{"compound": "ordered Sc₀.₅Ga₀.₅N", "space_group": "Pmc2₁, no. 26", "method": "PET-MAD-S 1.6 (machine-learned potential)", "formation energy [eV/atom]": -1.27}
{"compound": "ordered Mg₀.₃₇₅Hg₀.₆₂₅S₀.₇₅Se₀.₂₅", "space_group": "P3m1, no. 156", "method": "r²SCAN", "formation energy [eV/atom]": -0.73}
{"compound": "InPd₅", "space_group": "R32, no. 155", "method": "PET-MAD-S 1.6 (machine-learned potential)", "formation energy [eV/atom]": -0.32}
{"compound": "CaZnAuAl", "space_group": "Cmc21", "method": "r²SCAN+SOC", "formation energy [eV/atom]": -0.57}
{"compound": "RhPt2", "space_group": "P-3m1", "method": "RPA@r²SCAN", "formation energy [eV/atom]": 0.01}
{"compound": "Hf4GaGeC2", "space_group": "P-6m2", "method": "LDA", "remark": "doubtful: it includes the strain energy of another functional's geometry", "formation energy [eV/atom]": -0.86}
{"compound": "pyrite-type PbO2", "space_group": "Pa-3", "method": "MACE-MPA-0 (machine-learned potential)", "formation energy [eV/atom]": -0.95, "measured": "PbO2 (rutile, P42/mnm): formation enthalpy = -277 kJ/mol (298 K)"}
{"compound": "Zr₂Nb", "space_group": "P6/mmm, no. 191", "method": "PBEsol", "formation energy [eV/atom]": 0.16}